Crystal	Case	Theory	Remark	Highest potential energy of any trajectory frame, referenced to the ideal crystal [eV]
Si3N4	recoiling N atom, β-Si3N4 structure, off the threefold axes, bonded to 3 Si, 182-atom cell at 0 K, kicked about 3° off [11-20], 60° from pointing at a bonded neighbour, on a line that passes 1.4 Å from the N atom 2.5 Å ahead, one trajectory after a recoil of 24.8 eV	RPBE on r²SCAN geometries	not checked against measurements	18.43